PBEsol run on Na2YLaO4 (space group P2/m) finished: calculated smallest direct gap = 4.090 eV
PBEsol run on TaTi3CN (space group Amm2) finished: calculated band gap = 0.00 eV